Calculated properties

We ran PBE on the (100) surface of Ti3Pt3Ge2Si in I-4m2 (8.4 Å film) and found that its surface energy is 1.94 J/m².
We ran PBE on Pb3SSe2(001) surface in Immm (6.5 Å thick film) and found that its calculated band gap is 0.00 eV.
We ran r²SCAN+rVV10 on a slab model of the (10-10) surface of Ta2NbP3 (tantalum niobium phosphide) (~10 Å slab cut parallel to {11-20} of the hexagonal parent structure, with W occupying the outermost Ta sites) and found that its calculated band gap is 0.00 eV.
We ran r2SCAN on ordered Mg0.6Zn0.4O in C2/m (remark: doubtful) and found that its hole mass (harmonic mean over directions) is 1.496 m_e.
When ordered Ba1.5Sr0.5S3 in Imm2 is calculated with PET-OMat-S+D3(BJ) (machine-learned potential) (remark: doubtful: the cell and its end members may not have kept one structure), the energy of mixing from Ba2S3 and Sr2S3 in the I41md structure is 2.742 meV/atom.
When the (110) facet of Mn-Au compound MnAu4 in I4/m (9.1 Å thick film) is calculated with PBEsol, the work function is 4.97 eV.
We ran revPBE+D3 on SiGe5N8 in R-3m and found that its hole mass (harmonic mean over directions) is 0.781 m_e.
When a 2D sheet of ordered AlSe0.5S0.5 is calculated with PBEsol (remark: doubtful), the lattice constant b is 9.920 Å and the mean distance to the nearest neighbour is 2.364 Å.